Calculated properties

Crystal & Symmetry & Method & Result \\
\hline
Ni$_3$Cu$_4$Zn$_2$ & C2/m, No. 12 & r2SCAN meta-GGA & ⟨q$_{Bader}$⟩(Ni) -0.13 e; ⟨q$_{Bader}$⟩(Cu) -0.03 e; ⟨q$_{Bader}$⟩(Zn) 0.27 e \\
TaNbMn2 & P4/mmm & r2SCAN meta-GGA & ⟨q$_{Bader}$⟩(Ta) 0.71 e; ⟨q$_{Bader}$⟩(Nb) 0.76 e; ⟨q$_{Bader}$⟩(Mn) -0.74 e \\
ZrTi$_6$Mo$_2$ & P$\bar{3}$m1, No. 164 & r2SCAN meta-GGA & ⟨q$_{Bader}$⟩(Zr) 0.31 e; ⟨q$_{Bader}$⟩(Ti) 0.36 e; ⟨q$_{Bader}$⟩(Mo) -1.24 e \\
Fr$_2$K$_4$Fe$_2$O$_5$ & C2/m, No. 12 & r²SCAN+U & ⟨q$_{Bader}$⟩(Fr) 0.77 e; ⟨q$_{Bader}$⟩(K) 0.80 e; ⟨q$_{Bader}$⟩(Fe) 1.13 e; ⟨q$_{Bader}$⟩(O) -1.40 e \\
Mo6SbS8 & R-3 & r2SCAN meta-GGA & ⟨q$_{Bader}$⟩(Mo) 1.00 e; ⟨q$_{Bader}$⟩(Sb) 1.19 e; ⟨q$_{Bader}$⟩(S) -0.90 e \\
YRuPdSi$_2$ & I$\bar{4}$m2, No. 119 & r2SCAN meta-GGA & ⟨q$_{Bader}$⟩(Y) 1.76 e; ⟨q$_{Bader}$⟩(Ru) -0.95 e; ⟨q$_{Bader}$⟩(Pd) -0.96 e; ⟨q$_{Bader}$⟩(Si) 0.07 e \\
Zr$_3$Ti$_2$Ga$_3$ & P6$_3$/mcm, No. 193 & r2SCAN meta-GGA & ⟨q$_{Bader}$⟩(Zr) 1.09 e; ⟨q$_{Bader}$⟩(Ti) 1.05 e; ⟨q$_{Bader}$⟩(Ga) -1.79 e \\
YRh$_3$P$_2$ & C2/m, No. 12 & r2SCAN meta-GGA & ⟨q$_{Bader}$⟩(Y) 1.81 e; ⟨q$_{Bader}$⟩(Rh) -0.33 e; ⟨q$_{Bader}$⟩(P) -0.41 e \\
La9AlGe3S21 & R3 & r2SCAN meta-GGA & ⟨q$_{Bader}$⟩(La) 1.96 e; ⟨q$_{Bader}$⟩(Al) 2.32 e; ⟨q$_{Bader}$⟩(Ge) 1.44 e; ⟨q$_{Bader}$⟩(S) -1.16 e \\
Y$_3$Mg$_2$Ga & P$\bar{3}$m1, No. 164 & r2SCAN meta-GGA & ⟨q$_{Bader}$⟩(Y) 1.18 e; ⟨q$_{Bader}$⟩(Mg) -0.64 e; ⟨q$_{Bader}$⟩(Ga) -2.26 e \\
Ca$_2$TiNi$_3$As$_4$ & P$\bar{4}$m2, No. 115 & r2SCAN meta-GGA & ⟨q$_{Bader}$⟩(Ca) 1.41 e; ⟨q$_{Bader}$⟩(Ti) 1.35 e; ⟨q$_{Bader}$⟩(Ni) -0.22 e; ⟨q$_{Bader}$⟩(As) -0.88 e \\
Sc$_2$Se$_3$ (scandium(III) selenide) & P$\bar{3}$1c, No. 163 & r2SCAN meta-GGA & ⟨q$_{Bader}$⟩(Sc) 1.81 e; ⟨q$_{Bader}$⟩(Se) -1.21 e \\
Pt$_5$Cu$_6$Au & Cmmm, No. 65 & r2SCAN meta-GGA & ⟨q$_{Bader}$⟩(Pt) -0.42 e; ⟨q$_{Bader}$⟩(Cu) 0.40 e; ⟨q$_{Bader}$⟩(Au) -0.30 e \\
FeCu$_5$Au$_6$ & Immm, No. 71 & r2SCAN meta-GGA & ⟨q$_{Bader}$⟩(Fe) 0.85 e; ⟨q$_{Bader}$⟩(Cu) 0.37 e; ⟨q$_{Bader}$⟩(Au) -0.45 e \\
Mn$_2$Pt$_9$Zn & P4/mmm, No. 123 & r2SCAN meta-GGA & ⟨q$_{Bader}$⟩(Mn) 1.13 e; ⟨q$_{Bader}$⟩(Pt) -0.34 e; ⟨q$_{Bader}$⟩(Zn) 0.80 e \\
C13H16O2 & P21 & r²SCAN+rVV10 & ⟨q$_{Bader}$⟩(C) 0.14 e; ⟨q$_{Bader}$⟩(H) 0.03 e; ⟨q$_{Bader}$⟩(O) -1.14 e \\